First-principles data

Compound, Space group, Case, Method, Remark, Result
W on S's site beside a vacancy of S in the same plane in free-standing monolayer 2H-WS2, -, -, dielectric-dependent range-separated hybrid r²SCAN, -, most stable charge with Fermi level in mid gap 0.00 e; highest stable charge 1 e; lowest stable charge -1 e
bixbyite indium sesquioxide, "Ia-3, cubic", "In monovacancy (V_In), In site type: 6 × O at mean 2.19 Å, spin polarization 1 μB at q = 0 and 0 μB at q = -1", DD-r²SCAN, one charge is never the lowest (negative U), mass-weighted displacement ΔQ between the charge states (0/-1) 3.42 amu^½ Å; largest displacement of an atom between the charge states (0/-1) 0.13 Å
Ge(001)-(2×1) with first-layer atoms of Si and all other surface sites capped by H, -, "reaction Cl* + H* → HCl(g) (recombinative desorption) at neighbouring atoms of two dimers in one row (Si-Cl and Si-H), cell cross-section 2.56 nm² parallel to the surface", HSE06-D3(BJ)//r²SCAN+rVV10 with a ωB97M-V cluster correction, "r2SCAN+rVV10 missed its lab check on barriers; a state with two lone dangling bonds may have a lower, spin-polarized form; the saddle may be that of another motion", activation barrier 3.18 eV; reverse barrier (from the adsorbed products) -0.01 eV
the aqueous cleavage of the Ge-O bond of GeF3-OSiH3 (a cluster model of SiGe's oxide) by OH⁻, -, "3 further explicit waters, etchant at 1 mol/L, associative path", ωB97M-V/SMD//B3LYP-D4, this method missed its lab check, electronic energy of the reactant complex relative to the separated reactants -23.2 kJ/mol; electronic energy of the first intermediate relative to the separated reactants (adduct) -201.2 kJ/mol; electronic energy of the second transition state relative to the separated reactants (Ge-O forms) -186.5 kJ/mol; electronic energy of the second intermediate relative to the separated reactants (adduct) -210.7 kJ/mol; electronic energy of the third transition state relative to the separated reactants (2 H transfers) -174.8 kJ/mol; electronic energy of the third intermediate relative to the separated reactants (adduct) -190.1 kJ/mol
amorphous InGaZnO4, -, "Zn atom (bonded to 4 O; to 5 O without the defect; 2.38 Å from the defect) at an O vacancy holding one H (charge -1; as H on metal; the missing O was bonded to 3 In and 1 Zn; nearest metals Zn at 1.5 Å, Zn at 1.7 Å, Zn at 1.8 Å, Zn at 2.4 Å and Zn at 3.2 Å)", HSE06 on r²SCAN geometries, "such values missed their lab check; a learned potential made the glass; metals trap two of the electrons, and in HSE06 such forms are almost never as stable as charge +1; includes a lasting rearrangement of the glass", quadrupole coupling C_Q of ⁶⁷Zn 27.2 MHz
w-GaN:In with In at 33.3% of cation sites, -, "(0001)-oriented film at +2% biaxial strain, single Ga₃₂In₁₆N₄₈ special quasirandom structure, monodomain", r²SCAN+rVV10, not checked against measurements, elastic constant C11 276 GPa; elastic constant C12 103 GPa; elastic constant C13 93 GPa; elastic constant C33 290 GPa; elastic constant C44 80 GPa
GaN (P63mc) with Be on 1.39% of the Ga sites (6.1×10²⁰ cm⁻³), -, "periodic array of neutral dopants, at the undoped r2SCAN lattice, no spin-orbit coupling", LAK on r²SCAN geometries, the same calculation in HSE06 missed its lab check, optical effective mass along c (undoped host with as many holes in rigid bands) 1.55 m_e; optical effective mass perpendicular to c (undoped host with as many holes in rigid bands) 1.46 m_e
"Ti(OH)₃-NH₂ + HF₂⁻ reaction in water (Ti–N cleavage, cluster model of an oxidized Ti nitride surface)", -, "3 additional explicit water molecules, 1 M etchant, pathway in which the metal first binds the incoming group", r²SCAN-D4/SMD//B3LYP-D4, this method missed its lab check; includes the metal's uptake of water; the metal may hold too few waters, "Gibbs energy of the reactant complex relative to the separated reactants (25 °C) -5.4 kJ/mol; Gibbs energy of the first transition state relative to the separated reactants (Ti-F forms, 25 °C) 2.9 kJ/mol; Gibbs energy of the first intermediate relative to the separated reactants (with the bond whole and a new group other than water on the metal, 25 °C) -42.4 kJ/mol; Gibbs energy of the second transition state relative to the separated reactants (Ti-F forms, 25 °C) -23.7 kJ/mol; Gibbs energy of the second intermediate relative to the separated reactants (with the bond whole and a new group other than water on the metal, 25 °C) -69.1 kJ/mol; Gibbs energy of the third transition state relative to the separated reactants (Ti-N breaks, 25 °C) -46.9 kJ/mol"
a-Ta₂O₅ with an OH site density of 4.7 sites/nm², -, "acetylacetone (enol) adsorbed, cell footprint 1.27 nm²", transition-state theory on r²SCAN+rVV10, not checked against measurements; one patch of a glass that a learned potential made; the slab has a lower form, Arrhenius activation energy of molecular desorption (250 °C) 1.26 eV; log10 of the prefactor of molecular desorption in s⁻¹ (250 °C) 19.0; log10 of the rate constant of molecular desorption in s⁻¹ (150 °C) 4.0; log10 of the rate constant of molecular desorption in s⁻¹ (250 °C) 6.9; log10 of the rate constant of molecular desorption in s⁻¹ (350 °C) 8.8; log10 of the rate constant of molecular desorption in s⁻¹ (450 °C) 10.2
Cu_6 on clean Ge(100)-p(2×2) with buckled dimers, -, "lowest-energy isomer identified, without surface reaction", PBEsol, the same calculation in r2SCAN+rVV10 missed its lab check; an atom lies within the surface; includes the cost of raising sunken adatoms to the surface, binding energy per atom against isolated adatoms (positive if bound) 0.20 eV
amorphous In-Zn-O with In:Zn = 1:2, -, "Zn atom (bonded to 4 O; 2.96 Å from the defect) at an O vacancy holding two H (charge +2; as one H on metal and a hydroxyl; the missing O was bonded to 2 In and 2 Zn; nearest metals Zn at 1.9 Å, In at 2.0 Å, In at 2.3 Å, Zn at 3.0 Å and Zn at 3.5 Å)", HSE06 on r²SCAN geometries, "such values missed their lab check; a learned potential made the glass; the sign means little, as η is near 1", quadrupole coupling C_Q of ⁶⁷Zn -27.4 MHz
the reaction cyclo[C(CH)CCCCHCH]* → cyclo[C(C)CCCCHCH]* + H* on Ru(10-15), -, -, harmonic transition-state theory on r²SCAN+rVV10//rev-vdW-DF2, the same calculation in rev-vdW-DF2 missed its lab check on barriers, "log10 of the forward rate constant in s⁻¹ (200 °C) 6.5; log10 of the forward rate constant in s⁻¹ (300 °C) 7.7; log10 of the forward rate constant in s⁻¹ (400 °C) 8.6; log10 of the backward rate constant in s⁻¹ (300 °C, per site at unit coverages) 5.4"
the aqueous cleavage of the Sn-O bond of Sn(OH)3-OSn(OH)2CH3 (a cluster model of a tin-oxo resist) by acid hydrolysis with H3O⁺, -, "3 further explicit waters, etchant at 1 mol/L, hydrolysis", ωB97M-V/SMD//B3LYP-D4, "this method missed its lab check; the change with temperature is unreliable; the metal has fewer neighbors than in many solids, so may react far more easily than its film; the metal may hold too few waters; ωB97M-V's barriers on metals are below measured ones; forms with a further bridge, which can be much lower, were left out", "Gibbs energy barrier at 80 °C (largest rise from the reactants or any minimum reached first) 60.5 kJ/mol; log10 of the Eyring rate per bond in s⁻¹ (80 °C, 1 mol/L of etchant) 3.9; Gibbs energy barrier at 160 °C (largest rise from the reactants or any minimum reached first) 61.4 kJ/mol; log10 of the Eyring rate per bond in s⁻¹ (160 °C, 1 mol/L of etchant) 5.5"
gas-phase reaction Ni(CO)3(N2) → Ni(CO)3 + N2, -, -, a collision-limit estimate on CCSD(T)//PBE0-D3(BJ), not checked against measurements, log10 of an upper bound on the high-pressure rate constant in s⁻¹ (200 °C) 12.5
reaction Rh(acac)3* → Rh(CH3C(O)CHC(CH2)O)(acac)2* + H* on Rh(111) precovered with 1.3 acac per nm², -, "1.57 nm² cell, acac: acetylacetonate", RPBE//rev-vdW-DF2, any barrier to entering the layer is left out, energy of the transition state relative to the gas-phase reactant 3.23 eV
H-terminated Si(110) (one H per surface Si atom), -, "etch step (*Si)(*SiH)2SiH + HBr(g) → (*Si)(*SiH)2SiBr + H2(g) (HBr replacing H), computational cell spanning 1.25 nm² in the surface plane", r²SCAN+rVV10, this method missed its lab check on barriers; includes a rearrangement after desorption, "overall barrier (largest rise from any state to a later one, desorption included) 1.21 eV"
Cu, Fm-3m, -, RPBE + Boltzmann transport with electron-phonon scattering, -, "phonon-limited resistivity at 295 K 1.87 μΩ cm; electron mean free path at 295 K, as ρλ over the phonon-limited resistivity 37.0 nm"
"amorphous Si2N2O with 1.7 NH2, 3.4 OH and 3.4 NH per nm²", -, "Cl atom (no bond to the surface; accepting 2 H bonds from N, accepting an H bond from O) of reacted HCl (split into Cl (with no bond to the surface) and H (on N)), areal coverage of 0.85 per square nanometer", r²SCAN ΔSCF on r²SCAN+rVV10 geometries, "its lab check passed, but had no case like this; one small patch, and a learned potential made the glass; the surface is metastable, as it has a lower form; other products may be lower", "core-level Cl 2p3/2 binding energy (from the vacuum level of the adsorbate-free surface, calibrated to one measured line) 201.98 eV"
cadmium–tungsten neutral-atom pair in isolation, -, "lowest-energy state found, with respect to the isolated atoms", scalar-relativistic CCSD(T), "not checked against measurements; lacks spin-orbit coupling, which matters here", interaction energy (1.1 Å apart) 168.0 eV; interaction energy (1.2 Å apart) 109.5 eV; interaction energy (1.3 Å apart) 72.55 eV; interaction energy (1.4 Å apart) 48.75 eV; interaction energy (1.5 Å apart) 33.23 eV; interaction energy (1.6 Å apart) 22.52 eV
epsilon-NiIn, P6/mmm, -, RPBE + Boltzmann transport, the same calculation in r2SCAN missed its lab check, phonon-limited resistivity at 673 K (along a) 70.1 μΩ cm; phonon-limited resistivity at 673 K (along c) 10.7 μΩ cm; phonon-limited resistivity at 673 K (averaged over directions) 24.6 μΩ cm
"aqueous conversion of [Zn(SO4)(OH)(H2O)4]⁻ (octahedral, singlet, ligand bound by 1 sulfuryl O) to [Zn(SO4)(OH)(H2O)3]⁻ (trigonal bipyramidal, singlet, ligand bound by 1 sulfuryl O)", -, "balanced by liquid water; ligand, in any protonation state: sulfate", LC-ωPBE-D3(BJ)/SMD//B3LYP-D4 with no outer waters, not checked against measurements, standard Gibbs energy change at 25 °C -16.2 kJ/mol
AlP, F-43m, "twin lamella three spacings thick on (111), both faces together, repeated every 57 Å", r²SCAN, not checked against measurements; a shift away from the gap comes only from the repetition, calculated band gap narrowing -0.017 eV; valence band edge relative to the perfect crystal's 0.018 eV; conduction band edge relative to the perfect crystal's 0.036 eV
aqueous cleavage of the P-O bond of [PH(O)(OH)-OPH(O)2]⁻ by water, -, "3 additional explicit water molecules, pure water, direct pathway without an adduct", ωB97M-V/SMD//B3LYP-D4, this method missed its lab check, "Gibbs energy of the reactant complex relative to the separated reactants (25 °C) -3.2 kJ/mol; Gibbs energy of the transition state relative to the separated reactants (P-O forms, P-O breaks and H transfer, 25 °C) 90.1 kJ/mol; Gibbs energy of the product complex relative to the separated reactants (25 °C) -25.5 kJ/mol"
surface reaction Hf(NH)I(ads) → Hf(HI)N(ads) on HfN(100) with Hf/N termination, -, -, optB88-vdW//rev-vdW-DF2, this method puts whole depositions too far uphill; the program warned about an electronic state, reaction energy (each species adsorbed separately) 3.08 eV